TiMnB3 (Cmcm) | DFT (r2SCAN) | 3d orbital population per Ti atom (occupied states): 2.9 | centre of gravity of the occupied Ti 3d states with respect to the Fermi energy: -3.20 eV | 3d orbital population per Mn atom (occupied states): 5.7 | centre of gravity of the occupied Mn 3d states with respect to the Fermi energy: -2.53 eV | 2p orbital population per B atom (occupied states): 2.6 | centre of gravity of the occupied B 2p states with respect to the Fermi energy: -5.02 eV
tetragonal La$_{3}$Fe$_{2}$Si$_{2}$N$_{3}$ (I4/mmm, tetragonal) | DFT (r2SCAN) | 5d orbital population per La atom (occupied states): 1.6 | centre of gravity of the occupied La 5d states with respect to the Fermi energy: -2.84 eV | 4f orbital population per La atom (occupied states): 0.2 | centre of gravity of the occupied La 4f states with respect to the Fermi energy: -2.28 eV | 3d orbital population per Fe atom (occupied states): 6.8 | centre of gravity of the occupied Fe 3d states with respect to the Fermi energy: -2.51 eV
triclinic C$_{30}$H$_{32}$N$_{2}$O$_{2}$S$_{2}$Si$_{2}$ (P$\bar{1}$, triclinic) | r2SCAN+rVV10 | 2p orbital population per N atom (occupied states): 3.5 | nitrogen 2p band centre (filled states only, valence band top at zero): -4.23 eV | 1s orbital population per H atom (occupied states): 0.6 | hydrogen 1s band centre (filled states only, valence band top at zero): -5.33 eV | 3p orbital population per Si atom (occupied states): 1.5 | silicon 3p band centre (filled states only, valence band top at zero): -3.88 eV
triclinic C$_{7}$H$_{17}$Cl$_{3}$NOTa (P$\bar{1}$, triclinic) | r2SCAN+rVV10 | 2p orbital population per N atom (occupied states): 3.7 | nitrogen 2p band centre (filled states only, valence band top at zero): -3.62 eV | 1s orbital population per H atom (occupied states): 0.7 | hydrogen 1s band centre (filled states only, valence band top at zero): -4.58 eV | 5d orbital population per Ta atom (occupied states): 2.7 | tantalum 5d band centre (filled states only, valence band top at zero): -3.44 eV